compound  symmetry  method  remark  result
AlCaH$_{5}$  P2$_{1}$/c  r²SCAN  -  mean phonon frequency (Ca) 173 cm-1; mean phonon frequency (Al) 302 cm-1; mean phonon frequency (H) 1056 cm-1
Mn$_{2}$Ba$_{2}$As$_{2}$O  C2/m  r²SCAN  -  mean phonon frequency (Ba) 86 cm-1; mean phonon frequency (Mn) 182 cm-1; mean phonon frequency (As) 147 cm-1; mean phonon frequency (O) 295 cm-1
GeSeS  Pmm2  r2SCAN+rVV10  -  mean phonon frequency 197 cm-1; Debye temperature of the mean phonon frequency 379 K; widest phonon gap 23 cm-1; zero point energy 36.7 meV/atom; isochoric specific heat at 298 K 0.371 J/(g K)
CdIn2GeAs4  I-42m  r2SCAN+rVV10  -  mean phonon frequency 153 cm-1; Debye temperature of the mean phonon frequency 294 K; widest phonon gap 16 cm-1; zero point energy 28.5 meV/atom; isochoric specific heat at 298 K 0.264 J/(g K)
Al$_{16}$Pd$_{7}$Hf$_{6}$  Fm-3m  r²SCAN  -  mean phonon frequency (Hf) 113 cm-1; mean phonon frequency (Pd) 142 cm-1; mean phonon frequency (Al) 286 cm-1
CrBiCa$_{2}$O$_{6}$  Cmc2$_{1}$  r2SCAN+U  -  mean phonon frequency (Ca) 208 cm-1; mean phonon frequency (Bi) 115 cm-1; mean phonon frequency (Cr) 381 cm-1; mean phonon frequency (O) 400 cm-1
Ga$_{2}$H$_{3}$P$_{3}$O$_{9}$  P6$_{3}$/m  r²SCAN  -  mean phonon frequency (Ga) 227 cm-1; mean phonon frequency (H) 1464 cm-1; mean phonon frequency (P) 600 cm-1; mean phonon frequency (O) 514 cm-1
ZrCr$_{2}$O$_{8}$  Pmn2$_{1}$  r²SCAN  -  mean phonon frequency (Cr) 452 cm-1; mean phonon frequency (Zr) 205 cm-1; mean phonon frequency (O) 422 cm-1
trirutile-type Ta$_{2}$MgO$_{6}$  -  r²SCAN  -  mean phonon frequency (Mg) 309 cm-1; mean phonon frequency (Ta) 167 cm-1; mean phonon frequency (O) 463 cm-1
Fe$_{3}$V$_{2}$Ge$_{2}$  R3m  r²SCAN  -  mean phonon frequency (V) 251 cm-1; mean phonon frequency (Fe) 264 cm-1; mean phonon frequency (Ge) 212 cm-1
FeCaTeO$_{6}$  P312  r2SCAN+U  Force constants that were fitted to randomly displaced supercells do give a clearly imaginary mode, which these waves may have missed  mean phonon frequency (Ca) 194 cm-1; mean phonon frequency (Fe) 302 cm-1; mean phonon frequency (Te) 240 cm-1; mean phonon frequency (O) 448 cm-1
TiGeTe$_{6}$  C2/m  r2SCAN+rVV10  -  mean phonon frequency (Ti) 231 cm-1; mean phonon frequency (Ge) 151 cm-1; mean phonon frequency (Te) 98 cm-1
Nb$_{3}$AsTe$_{3}$  P6$_{3}$/m  r²SCAN  -  mean phonon frequency (Nb) 172 cm-1; mean phonon frequency (As) 197 cm-1; mean phonon frequency (Te) 128 cm-1
Bi$_{2}$Sr$_{2}$O$_{7}$  Imma  r²SCAN  -  mean phonon frequency (Sr) 125 cm-1; mean phonon frequency (Bi) 157 cm-1; mean phonon frequency (O) 381 cm-1
NiSiO$_{3}$  C2/c  r2SCAN+U  -  mean phonon frequency (Ni) 218 cm-1; mean phonon frequency (Si) 591 cm-1; mean phonon frequency (O) 519 cm-1
CrMnCoO$_{4}$  P4$_{1}$22  r2SCAN+U  -  mean phonon frequency (Co) 334 cm-1; mean phonon frequency (Mn) 216 cm-1; mean phonon frequency (Cr) 319 cm-1; mean phonon frequency (O) 490 cm-1